Calculated properties

r²SCAN+rVV10 gives SiH3(NSi2H6) adsorbed on Si(100) (2×1) reconstructed surface with every dimer atom capped by one H (1.18 nm² surface unit cell) a shortest distance from the molecule's Si to the surface's H of 2.85 Å.